hybrid DFT (HSE06) gives a-In-Sn-O (In:Sn = 9:1) containing an H_i defect (mean across sites) (remark: a learned potential made the glass; probably too shallow; leaves out levels buried in the valence band, so may be too shallow) an occupied Kohn-Sham level of H relative to the CBM, charge state -1 of -1.44 eV.